Within a mean-field microkinetic model on rev-vdW-DF2 (worse than guessing on published processes), thermal-mode ALD of MoSi2, step 1 MoO2Br2, step 2 Si3H8, on the Si-terminated tetragonal MoSi2(112) growth surface (doses: 10 Pa for 2 s then 100 Pa for 10 s, with 5 s purges) (remark: this model missed its lab check; some by-products' volatility is assumed; saturation is unsure, as dense layers rebuild the surface; no growth of MoSi2, with solid SiO2 favoured; that may be false, as this functional puts deposition too far uphill) is found to have a net Mo atom uptake per ALD cycle at 300 °C of 0.00 atoms/nm² and a net Si atom uptake per ALD cycle at 300 °C of 0.00 atoms/nm².
Within RPBE on r2SCAN geometries, the recoil ejection of SiF2 from the surface of rearranged form of amorphous Si3N4 with NH2 and NH, then modified (added HF: 6.9 per nm²) (kick along the outward normal to the group SiF2 as a whole, which has 2 Si-N bonds to the surface and whose Si lies 3.41 Å below the highest atom, 1.16 nm² cell at 0 K) (remark: not checked against measurements; a learned potential made the glass) is found to have an unrelaxed removal energy of neutral SiF2 (all atoms fixed) of 7.20 eV.
Within DD-r2SCAN, the point defect Ti_La in A-type La2O3 (total spin moment of 1 μB in the 0 charge state and 0 μB in the -1 charge state, with a metastable structure in the -1 charge state) (remark: a lower electronic state was found; such values missed their lab check) is found to have a Franck–Condon shift dFC in charge state 0, from the geometry of charge state -1 of 1.15 eV, a S (q = 0, from the q = -1 geometry) of 33, a ħω_eff, charge state q = 0, along the 0/-1 configuration coordinate of 30 meV and a ħω_eff, charge state q = -1, along the 0/-1 configuration coordinate of 28 meV.
Within r2SCAN with HSE06 band edges + a polaron self-interaction correction, the point defect Na_Zn in ordered Mg0.25Zn0.75Se (space group P-43m, no. 215) (ordered alloy) (remark: the host's gap may be too narrow; this method missed its lab check) is found to have an E(−/0) - E_VBM of 0.53 eV and an E_CBM - E(−/0) of 2.11 eV.
Within LAK on r2SCAN geometries, Sb-site-doped GaSb (F-43m) with 5.5×10²⁰ Ge atoms per cm³ (3.12% of that sublattice) (ordered doping with neutral centers, lattice parameters constrained to undoped r2SCAN+rVV10 values, excluding spin-orbit coupling) (remark: not checked against measurements) is found to have a valence band maximum relative to the Fermi level in the undoped crystal with the same hole density and a uniform neutralising background of 0.254 eV.
Within r2SCAN, W occupying Si sites at the (211) twin boundary of C11b WSi2 (occupying an Si lattice site 2.0 Å away from the interface plane, one antisite in 0.85 nm²) (remark: not checked against measurements) is found to have a segregation energy E_seg (zero: solute substituting in bulk WSi2, negative: bound) of -1.44 eV.
Mn substituting for Al at the Σ3 (112)[1-10] symmetric tilt grain boundary in IrAl with the CsCl structure (ground-state solute position, one solute per 0.88 nm² of boundary) was studied in r2SCAN, where its minimum Mn-Al distance from the solute equals 2.58 Å, its minimum Mn-Ir distance from the solute equals 2.62 Å, its Bader charge of solute Mn equals 0.84 e, its magnetic moment of the Mn solute (Hirshfeld) equals 3.81 Bohr magnetons and its site volume of the Mn solute from Voronoi tessellation equals 14.3 Å3.
Within RPBE on r2SCAN geometries, interstitial In in V2N (space group P-31m) (remark: not checked against measurements) is found to have an E_sol(In) vs. bulk In of 7.50 eV.
Within ωB97M-V//ωB97X-D3(BJ), the gas-phase dissociative ionization e⁻ + Fe(C6H6)(C4H6) → Fe(C6H6) + 1,3-C4H6⁺ + 2 e⁻ (ligand: butadiene) (remark: not checked against measurements; the double hybrid and the other functionals disagree; spin-contaminated) is found to have a thermochemical threshold at 0 K of 10.86 eV.
Within RPBE on rescaled r2SCAN geometries, a free-standing 4.96 nm thick (010) film of TiSi2 (space group Cmcm, no. 63) (36-atomic-layer slab, both surfaces Si-terminated, unrelaxed spacing of 1.99 Å to the subsurface Ti layer, T = 300 K, transport along [001]) (remark: not checked against measurements) is found to have a G_ball/W of 25.3 G₀/nm, a ballistic electrical conductance divided by cross-section area of 0.392 ×10¹⁵ S/m², a ballistic conductance per unit area relative to bulk of 1.07 and a (σ/τ)/(σ/τ)_bulk at equal constant τ of 0.975.
polar orthorhombic (Pca21) HfO2 with In on 6.25% of the cation sites and compensating vacancies on 1.56% of the O sites ((001) film at +2% biaxial strain, one quasi-random Hf30In2O63 cell, uniform polarization reversal through the tetragonal structure) was studied in r2SCAN+rVV10 (remark: not checked against measurements; the path passes a structure below both polar states; the tetragonal structure is no minimum here, so the path may pass by others), where its ferroelectric switching barrier equals 57.2 meV per formula unit.
Within r2SCAN+rVV10 on rescaled rev-vdW-DF2 geometries, C in place of one Al atom 5.7 Å below the Al-terminated NiAl(100) surface (C relaxes off the site) (remark: the same calculation in rev-vdW-DF2 missed its lab check on pure metals; the clean slab may be magnetic; a host atom moved far off its site; metastable, as a structure with a displaced host atom lies lower) is found to have a ΔE_sub for C replacing Al, with μ(C) = E(CH4, gas) − 2 E(H2, gas) and μ(Al) = E(solid Al) per atom of 5.68 eV.
an O vacancy near the interface of HfO2/SiO2 on Si(001) (model 2) (3.7 Å deep in a-HfO2, measured from interface 3, the 2nd SiO2/HfO2 interface, 3-fold Hf-coordinated site) was studied in HISS (remark: one site in one model; a metastable level in HSE06; the same calculation in HSE06 missed its lab check), where its +1/0 CTL with respect to the VBM of Si equals 1.36 eV.
Within DD-PBE0 on HSE06 geometries, the N_O-Li_i associate in m-HfO2 (charge +1, spin 1/2, on the O site with 3 Hf at a mean 2.08 Å, about C1 symmetry, nucleus: Hf with 6 O at 2.07 to 2.23 Å, 1 N at 2.15 Å and 1 Li at 2.46 Å, 2.15 Å from the atom with the most spin) (remark: this charge is never the stable one) is found to have a spin-up minus spin-down electron count in the atom's Voronoi cell of -0.005 electrons.
the gas-phase dissociation Pt(NH2)(acac) → Pt(acac) + NH2 (acac: acetylacetonato) was studied in B2GP-PLYP-D3(BJ)//ωB97X-D3(BJ) (remark: not checked against measurements), where its energy required to break the bond at T = 0 K equals 3.67 eV.
Within DD-PBE0 on HSE06 geometries, the Ge_Ga-O_i associate in beta-Ga2O3 (charge 0, spin 1/2, on the Ga site with 4 O at a mean 1.84 Å, about C1 symmetry, nucleus: Ga with 6 O at 1.93 to 2.07 Å, 2.89 Å from the atom with the most spin) (remark: this charge is never the stable one; the isotropic part lacks core polarization) is found to have an isotropic hf interaction constant a of ⁶⁹Ga of -23.8 MHz and a ⁶⁹Ga anisotropic hyperfine parameter b (A∥ = a + 2b) of -0.54 MHz.
Al at the coincidence interface of Ir(111) with N-terminated WC-type TaN(0001) (most stable site, one solute atom per 1.02 nm², matched at 16:13 surface cells, rotated by 13.9°, TaN strained by 2.7% and 2.7%) was studied in r2SCAN (remark: an idealized interface, with no sites tried inside the TaN), where its minimum Al-N distance from the solute equals 1.88 Å, its minimum Al-Ir distance from the solute equals 2.52 Å, its Bader charge of solute Al equals 2.30 e, its magnetic moment of the Al solute (Hirshfeld) equals 0.00 Bohr magnetons and its site volume of the Al solute from Voronoi tessellation equals 15.4 Å3.
a lone Se atom on monolayer h-BN (free-standing) with an SW (5-7-7-5) defect (two-sided asymmetry of the relaxed defect, with one side defined as upper) was studied in RPBE-D3(0) on r2SCAN+rVV10 geometries (remark: r2SCAN+rVV10 missed the one such barrier measured; bonds of the sheet break open; new bonds form within the sheet; a lower site may be missing; the atom heals the defect; the atom probably desorbs more easily than it passes; partly strain, at r2SCAN+rVV10's lattice constant), where its barrier for passage through the layer for an atom arriving from above, measured from where it lands equals 3.88 eV and its permeation barrier from below, referenced to the landing site equals 3.88 eV.
Within r2SCAN, Ti-substituted Pbca ZrO2 (antipolar orthorhombic), Ti/(all cations) = 12.5% (polar-phase (001) in-plane lattice, ε∥ = +2%, this phase in its lowest-energy epitaxial orientation, single quasirandom Zr28Ti4O64 supercell) (remark: not checked against measurements) is found to have a shortest axis of the pseudocubic unit cell of 4.912 Å, an intermediate axis length of the pseudocubic unit cell of 5.130 Å and a longest pseudocubic lattice constant of 5.401 Å.
An N atom (bonded to 4 Ti at 2.05 to 2.12 Å and 1 Hf at 2.17 Å; 2.2 Å from the defect's centre; in the electrode's outer plane) at a Ti vacancy (in the electrode's outer plane) in a stack of TiN(001)/amorphous HfO2/TiN(001) was studied in r2SCAN (remark: one small model of the interface; the stack has a lower, rebuilt form), where its q_Bader(N) in the ground state equals -1.74 e.
H_i defect in amorphous In-Ga-Zn oxide, cation ratio In:Ga:Zn = 1:1:2 (number of atoms: 162, sample index: 4, Fermi level: CBM, reference: ½H2) was studied in DD-PBE0 (remark: a learned potential made the glass; the activation energy is too high, to judge by measurements), where its combined formation (lowest) and long-range migration energy, E_f + Eb, in the +1 charge state equals 0.57 eV.
Within PBE0-D3(BJ)//ωB97X-D3(BJ), the product complex of the gas-phase abstraction Mo((CH3)3CN)2Cl2 + H → Mo((CH3)3CN)2Cl + HCl (doublet) (remark: not checked against measurements) is found to have a 298 K enthalpy referenced to the isolated reactants of -47.9 kJ mol⁻¹.
Within r2SCAN with HSE06 band edges, the point defect Sr_Ti in tetragonal perovskite PbTiO3 (under the most favourable growth conditions for the dopant, Δμ_Sr = -5.91 eV and Δμ_Ti = -8.05 eV relative to the elemental phases) (remark: not converged with the cell's size; not checked against measurements) is found to have a charge-state -2 formation energy (EF at the VB maximum) of 4.43 eV and a midgap formation energy of 1.38 eV.
a near-interfacial O vacancy in the am-Al2O3/SnO(001) heterostructure (2.7 Å into the SnO from interface 1, total charge +2, reaction: H in the O vacancy + H on a nearby anion → the vacancy + H2) was studied in HISS (remark: one path at one site in one model; not checked against measurements), where its energy of the final state relative to the initial state equals 1.39 eV.
Within r2SCAN, cleavage on the (100) plane of BeSe (space group F-43m, no. 216) (interlayer spacing 1.29 Å at the cut, Se termination on one face and Be on the other) (remark: not checked against measurements; may depend on the slab's thickness) is found to have a work of cleavage into two relaxed (1×1) surfaces of 5.06 J/m^2, an unrelaxed cleavage energy (total for both faces) of 5.15 J/m^2 and a rigid decohesion energy per bond crossing the cleavage plane of 2.14 eV.
a SiH3 adsorbate on Si-terminated NbSi2(10-12) bearing 6.5 Br atoms nm⁻² (A = 1.53 nm²) was studied in RPBE//rev-vdW-DF2 (remark: the same calculation in rev-vdW-DF2 missed its lab check on clean surfaces; the surface itself rearranges), where its formation energy relative to SiH4(g) and H2(g) equals 0.50 eV and its shift in adsorption energy vs. the clean surface (positive if weaker) equals 0.91 eV.
Within r2SCAN + Landauer transport, Zn at the (11-24)[1-100] symmetric tilt boundary in hexagonal close-packed Ru (occupying Ru lattice sites, 1.55 solutes per nm²) (remark: this method missed its lab check on pure metals' clean boundaries; may not be converged) is found to have a solute-induced increase in specific grain boundary resistance of -0.063 fΩ m², an areal resistance of 0.680 fΩ m², a 1 − T̄ (T̄ = mean electron transmission probability) of 54.5 % and an area-normalized Landauer conductance of 0.8020 ×10¹⁵ S/m².
Within PBEsol, the band of the bend of OH bonded to Al (mixed with the Al-O stretch of OH bonded to Al; 4 modes per cell) at the reacting site before the step O-H* + HfCl4 → O-HfCl3* + HCl on AlN(10-10) with 1 ML OH atop surface Al and 1 ML H atop surface N (one per site) (simulation cell of 0.9 nm²) (remark: not checked against measurements) is found to have an out-of-plane IR intensity per cell of 86 km/mol.
Within binary-encounter-Bethe (BEB) theory on G0W0 levels//ωB97X-D3(BJ), gaseous RuEt(CO) (name: carbonyl(ethyl)ruthenium) (remark: not checked against measurements) is found to have a Maxwellian-averaged ionization rate coefficient at an electron temperature of 2 eV of 1.3e-15 m³/s, a Maxwellian-averaged ionization rate coefficient at an electron temperature of 3 eV of 6.9e-15 m³/s, a Maxwellian-averaged ionization rate coefficient at an electron temperature of 5 eV of 3.3e-14 m³/s and a Maxwellian-averaged ionization rate coefficient at an electron temperature of 10 eV of 1.4e-13 m³/s.
Within r2SCAN, the recoil ejection of AlF2 from the surface of rearranged form of amorphous Al2O3 with F, then modified (O replaced by 2 F: 0.9 per nm²) (kick along the outward normal to the group AlF2 as a whole, which has 2 Al-O bonds to the surface and whose Al lies 1.32 Å below the highest atom, 1.11 nm² cell at 0 K) (remark: not checked against measurements; a learned potential made the glass) is found to have an unrelaxed removal energy of neutral AlF2 (all atoms fixed) of 7.73 eV.
Within LAK on r2SCAN geometries, an O atom (bonded to 2 In and 1 Ga at 1.80 to 2.18 Å) in amorphous mixed oxide of indium, gallium and zinc in the atomic proportions 3:2:1 (defect-free quenched configuration #8) (remark: such values missed their lab check; a learned potential made the glass) is found to have a ¹⁷O quadrupole coupling constant (C_Q) of 4.93 MHz.
Within HSE06, Mg on Si's site next to S on O's site in alpha-quartz SiO2 (space group P3221) (charge -1, spin 1/2, about C1 symmetry, nucleus: O with 2 Si at 1.61 Å, 3.04 Å from the atom with the most spin) is found to have an integrated p spin density inside the atomic PAW sphere of 0.018 electrons.